When a single Nb adatom on monolayer MoSe2 is calculated with r2SCAN+rVV10, the shortest distance to an Se atom at the transition state of the lowest-barrier hop is 2.54 Å, the elevation above the unadsorbed surface's outermost atom at the activated state of the easiest hop is 1.86 Å, the Bader charge at the transition state of the lowest-barrier hop is 0.68 e and the adatom local spin magnetic moment, magnitude, by Hirshfeld analysis at the saddle of the minimum-barrier hop is 3.52 Bohr magnetons.